Calculated properties

Task: estimate the r2SCAN+rVV10 result for Pb$_{23}$FeSn$_8$Te$_{32}$ (#8).
Answer: ΔE$_f$ -0.4 eV/atom

Task: estimate the r2SCAN+rVV10 result for the (0001) surface of KZnP (P63/mmc).
Answer: surface formation energy 0.6 J/m2

Task: estimate the r²SCAN result for Fe in an interstitial position in La$_2$ZnO$_4$ (#62) (remark: with one Zn atom pushed out of its site, with the framework broken).
Answer: single-atom iron binding energy in the host -1.94 eV

Q: What does r²SCAN give for a (1 1 3)-oriented Ti$_2$Co$_7$ surface (#69)?
A: The surface formation energy is 2.4 J/m2.